First-principles data

We ran ωB97M-V//ωB97X-D3(BJ) on the product complex of the gas-phase ligand exchange Ir(hfac)(CO)2 + Al(CH3)3 → Ir(CH3)(CO)2 + Al(hfac)(CH3)2 (singlet; hfac: hexafluoroacetylacetonate) (remark: not checked against measurements) and found that its enthalpy at 298 K relative to the separated reactants is -193.5 kJ/mol.

When a Ga atom (bonded to 4 O; to 5 O without the defect; 2.72 Å from the defect) at interstitial H (charge -1; as a hydroxyl; nearest metals Ga at 2.3 Å, Zn at 2.5 Å, Ga at 2.7 Å, Zn at 2.8 Å and Ga at 2.9 Å) in non-crystalline Ga-Zn oxide of metal composition Ga:Zn = 2:1 is calculated with DFT-r2SCAN (remark: not checked against measurements; a learned potential made the glass; metals trap two of the electrons; without the cell's charged background, about 0.2 eV higher per unit of positive charge; with the core hole its sign may differ), the initial-state Ga 1s binding-energy shift (relative to its element's mean in the defect-free film) is 0.17 eV and the initial-state Ga 1s binding-energy shift (relative to the same atom without the defect) is 0.35 eV.

We ran RPBE on r2SCAN geometries on P on Pt's site at the intrinsic stacking fault on (111) in Pt in Fm-3m (remark: not checked against measurements; a lower structure may be missing) and found that its segregation energy (on the site nearest the fault plane, negative if bound) is -0.175 eV.

When Ca/W co-doped orthorhombic Pbcn HfO2 with 6.25% Ca and 6.25% W on the cation sites (stress-free, Hf28Ca2W2O64 SQS supercell, one configuration) is calculated with r2SCAN+rVV10 (remark: not checked against measurements), the shortest edge of the pseudocubic cell is 4.910 Å, the middle edge of the pseudocubic cell is 5.208 Å and the longest edge of the pseudocubic cell is 5.718 Å.

When Ta_i in CDO (SiCOH), CH3/Si = 2/3 (total cell charge 0, mean over cells of the lowest-energy site) is calculated with DD-PBE0 on r2SCAN geometries (remark: not checked against measurements; the glass is a bond-switching model), the solution energy (against a free Ta atom) is -3.16 eV.

When CH3OH(ads) → CH2OH(ads) + H(ads) on Rh(111) at a PF3 precoverage of 3.0 nm⁻² (lateral cell area: 1.01 nm²) is calculated with r2SCAN+rVV10//rev-vdW-DF2 (remark: the same calculation in rev-vdW-DF2 missed its lab check on clean surfaces' barriers; any barrier to entering the layer is left out; the slab's lower magnetic state isn't used), the energy of the transition state relative to the gas-phase reactant is -0.31 eV.

We ran HSE06 ΔSCF on an O atom (bonded to 1 Si at 1.59 Å and 1 Hf at 1.98 Å with an angle of 144°; 4.5 Å from the defect's centre; 1.3 Å into the amorphous SiO2 from the interface) at an O vacancy (charge 0; 0.6 Å into the amorphous SiO2 from the interface) in a stack of monoclinic HfO2(001) on amorphous SiO2 (remark: atoms' shifts narrowly missed their lab check; one small model of the interface; includes this model's interface dipole) and found that its core-level O 1s binding-energy shift (relative to the mean line inside the monoclinic HfO2 without the defect) is -0.13 eV.

When perovskite SrTiO3:Pb (2 Pb_Sr per 8 f.u.) (one SQS realization, stress-free, space group Pm, pseudocubic lattice axes a ≤ b ≤ c, monodomain at 0 K, mechanically clamped) is calculated with DFT-PBEsol (remark: the same calculation in r2SCAN+rVV10 missed its lab check; the cell is polar, so this may be a frozen ferroelectric's response; its symmetry isn't settled; omits the quantum motion that keeps real SrTiO3 non-polar), the permittivity between fields of ±1 MV/cm (along a) is 262, the polarization induced by 1 MV/cm (along a) is 23.09 μC/cm² and the energy density stored at 1 MV/cm (along a) is 6.76 J/cm³.